Simulation summary

At the DFT-r2SCAN level, rhombohedral Hf3B (R-3m, No. 166) shows a heat of formation of -0.38 eV/atom.

According to DFT-r2SCAN, orthorhombic Ir2Au3 (Pmmn, No. 59) has a heat of formation of 0.03 eV/atom.